| compound | symmetry | system | theory | calculated band gap [eV] |
|---|---|---|---|---|
| Ga₂Se₅ | C2/m | 2D sheet, 2-layer stack | r²SCAN+D4 | 1.65 |